Simulation summary

a-InGaZnO4 model prepared by cooling at 270 K/ps, metal atom (of those within 4 Å) whose 1s level changes most at interstitial H (charge +1) / r2SCAN ΔSCF (remark: not checked against measurements; a learned potential made the glass; some sites include a lasting rearrangement of the glass) / 1-standard-deviation spread of the Ga 2p XPS chemical shift over the 12 sites at which that atom is gallium: 0.21 eV / 1-standard-deviation spread of the In 3d XPS chemical shift over the 8 sites at which that atom is indium: 0.25 eV / 1-standard-deviation spread of the Zn 2p XPS chemical shift over the 12 sites at which that atom is zinc: 0.30 eV